DFT results

crystal & space group & theory & remark & formation energy [eV/atom] \\
\hline
orthorhombic Co6AgRu2Al6 & Fmmm & PET-OMat-S (machine-learned potential) & - & -0.35 \\
tetragonal Cs3InF6 & I4/mmm & vdW-DF-cx & doubtful: it includes the strain energy of another functional's geometry & -2.96 \\